DFT results

Task: estimate the HSE result for Zn16S17 in C2.
Answer: magnetic moment per atom 0.0 μ_B/atom

Task: estimate the r²SCAN result for Mn2TaAl in Fm-3m, #225 (elements: metals).
Answer: lowest formation energy of an AB + BA antisite defect pair 0.53 eV

Q: What does r²SCAN give for the (110) surface plane of Zr4Sb2O in I4/mmm, #139?
A: The surface energy γ is 0.9 J m⁻².

Q: What does r²SCAN give for YHf3N5 in Cm, #8?
A: The magnetic moment per atom is 0.0 μ_B/atom.